{"compound": "NpO2F2", "space_group": "R-3m, rhombohedral", "system": "+3% uniaxial strain along [11-20]", "method": "MACE-MPA-0+D3(BJ) (machine-learned potential)", "volume [Å³/atom]": 15.6}
{"compound": "HfVF6", "space_group": "Fm-3m", "method": "PBEsol", "bulk modulus [GPa]": 88}
{"compound": "hexagonal SrNiO3", "space_group": "P63/mmc", "system": "at 9 GPa", "method": "r²SCAN+rVV10", "volume [Å³/atom]": 10.9}
{"compound": "Ge3Se2Te", "space_group": "P3m1, trigonal", "method": "HSE06", "computed smallest direct gap [eV]": 0.812}
{"compound": "Cs6RbKHg4P4", "space_group": "Cm, monoclinic", "system": "on the lattice of Cs6RbKAu4P4", "method": "PBEsol", "density of states within about 0.4 eV of the Fermi level [states/eV per atom]": 0.365}
{"compound": "C2F6Se", "space_group": "P21/m, monoclinic", "method": "evGW0@r²SCAN", "computed band gap [eV]": 6.70}
{"compound": "CePt2Al2", "space_group": "P4/nmm, tetragonal", "method": "r2SCAN", "net moment [μB/atom]": 0.21}
{"compound": "ordered Mg0.25Cd0.75Po", "space_group": "P-43m, cubic", "method": "revM11", "computed band gap [eV]": 3.95}
{"compound": "CoPdSi2", "space_group": "P4mm", "method": "PBEsol", "density of states within about 0.2 eV of the Fermi level [states/eV per atom]": 0.513, "mean Fermi velocity [10⁵ m/s]": 3.409, "shear modulus (Hill average) [GPa]": 51.34, "Young's modulus (Hill average) [GPa]": 141.4, "elastic constant C11 [GPa]": 209.2, "elastic constant C12 [GPa]": 202.3}
{"compound": "BaSi2", "space_group": "P4332", "system": "+2.4% biaxial strain in the (001) plane, other dimensions held", "method": "r2SCAN", "energy relative to the unstrained cell [meV/atom]": 11.10, "mean in-plane stress, positive in tension [GPa]": 2.835}
{"compound": "Ba2SiTeSe3", "space_group": "P21/m, monoclinic", "method": "PBEsol", "hole mass (harmonic mean over directions) [m_e]": 0.558}
{"compound": "NbWMoS6", "space_group": "P3m1, trigonal", "method": "rVV10", "density of states within about 0.2 eV of the Fermi level [states/eV per atom]": 0.318, "shear modulus (Hill average) [GPa]": 34.53, "Young's modulus (Hill average) [GPa]": 86.43, "elastic constant C11 [GPa]": 200.0, "elastic constant C12 [GPa]": 59.03, "elastic constant C13 [GPa]": 14.86}
{"compound": "Y2AsTe", "space_group": "R-3m, rhombohedral", "method": "r2SCAN", "remark": "doubtful", "density of states within about 0.2 eV of the Fermi level [states/eV per atom]": 0.373, "mean Fermi velocity [10⁵ m/s]": 6.140}
{"compound": "MgErCu2", "space_group": "Fm-3m, cubic", "method": "PET-OMat-S (machine-learned potential)", "remark": "not the ground state", "bulk modulus [GPa]": 70}
{"compound": "Pd2Ni3GeSi3", "space_group": "Amm2", "system": "+2.4% shear strain between [010] and [100]", "method": "r2SCAN", "mean distance to the nearest neighbour [Å]": 2.382, "shortest distance from Ge to its first shell of neighbours [Å]": 2.558, "longest distance from Ge to its first shell of neighbours [Å]": 2.810}
{"compound": "MgRh2S4", "space_group": "Fd-3m", "method": "AM05", "computed band gap [eV]": 0.85}